DFT results

1. tetragonal BaCoNiAs2 [I-4m2]: DFT-r2SCAN compression modulus 73 GPa